First-principles data

SiO2(101) (α-cristobalite, single SiOH: 4.9 nm⁻²), C atom (in C8H17CoN2; bonded to 3 H and C; C-C 1.50 Å) of the adsorbed product of the step O-H* + Co(iPr-amd)2 → O-Co(iPr-amd)* + HiPr-amd (iPr-amd = N,N'-diisopropylacetamidinato), coverage 0.61 per nm² | r2SCAN ΔSCF on r2SCAN+rVV10 geometries (remark: its lab check passed, but had no case like this; the product may have lower forms) | C 1s BE (vs. E_vac of the adsorbate-free surface, one-point calibration to experiment): 290.92 eV
m-hafnium oxide, defect pair of N at the O position and Mg at the Hf position, charge 0, spin 1/2, on the O site with 3 Hf at a mean 2.08 Å, about C1 symmetry, nucleus: Hf with 6 O at 2.04 to 2.27 Å and 1 N at 2.24 Å, 2.24 Å from the atom with the most spin | PBEsol on HSE06 geometries (remark: the isotropic part lacks core polarization) | A_iso(¹⁷⁷Hf): -18.6 MHz | ¹⁷⁷Hf anisotropic hyperfine parameter b (A∥ = a + 2b): -0.59 MHz